DFT results

o-HfO2 (space group Pca21), pair made of Mg on the Hf site and Si on the Hf site, charge -1, spin 1/2, about C1 symmetry, nucleus: Hf with 7 O at 2.03 to 2.44 Å, 2.44 Å from the atom with the most spin by DFT-HSE06 (remark: this charge is never the stable one; the electron may be partly the host's own; the isotropic part lacks core polarization) => A_iso(¹⁷⁷Hf) -5.16 MHz, dipolar ¹⁷⁷Hf hyperfine coupling constant T (A∥ = a_iso + 2T) -0.13 MHz